DFT results

Crystal	Space group	Case	Method	Remark	ΔE_sub [eV]
MgSnZn2O4	#8	cadmium substituting for zinc (CdZn) (site 2 of 2), substitution level 1/8	PET-OMat-S (machine-learned potential)	-	0.62
Fe14AlSi	#123	nickel substituting for iron (NiFe) (site 3 of 5), substitution level 1/28	DFT (r2SCAN)	-	0.18
Nb3V2C2N3	#156	molybdenum substituting for niobium (Mo_Nb) (site 1 of 3), substitution level 1/12	BEEF-vdW	doubtful: it includes the strain energy of another functional's geometry	0.24
Heusler TiCo2Al	Fm-3m	Re substituting for Ti, 1 in 8	OFR2	doubtful: it includes the strain energy of another functional's geometry	1.69
hexagonal perovskite Ba5Ta4O15	-	scandium substituting for barium (ScBa) (site 1 of 3), substitution level 1/5	r²SCAN-L	doubtful: it includes the strain energy of another functional's geometry	2.28
Y2Au3Ga4Al	C222	Zn substituting for Ga (site 3 of 3), 1 in 12	DFT (r2SCAN)	-	0.37
L12 Pd3Sn	#221	chromium substituting for tin (CrSn), substitution level 1/8	DFT (r2SCAN)	-	1.64
Ba2La2ZnW2O12	#148	tantalum substituting for tungsten (TaW), substitution level 1/4	r²SCAN+rVV10	-	0.01
BaCuBi	#194	germanium substituting for bismuth (GeBi), substitution level 1/8	PET-MAD-S 1.6 (machine-learned potential)	-	0.72
U3Pt3Sn4	#220	cadmium substituting for tin (CdSn), substitution level 1/16	PET-OMat-S (machine-learned potential)	not the ground state	0.80
TaPt3Se8	P-3m1	Cl substituting for Se (site 2 of 4), 1 in 24	optB88-vdW	doubtful: it includes the strain energy of another functional's geometry	0.05
MgScIrNi	F-43m	Fe substituting for Ir, 1 in 8	PET-OMat-S (machine-learned potential)	-	2.18
ZrNi4Ag	#216	copper substituting for silver (CuAg), substitution level 1/4	hybrid DFT (HSE06)	-	-0.17
MgSc3Ru2	P4/mmm	Ir substituting for Ru, 1 in 8	hybrid DFT (HSE06)	doubtful: it includes the strain energy of another functional's geometry	-1.09
tetragonal ZrO2	-	tin substituting for zirconium (SnZr), substitution level 1/16	hybrid DFT (HSE06)	doubtful: it includes the strain energy of another functional's geometry	6.20
In3Ga2P2Sb3	C2	Zn substituting for Ga, 1 in 6	DFT (r2SCAN)	-	0.68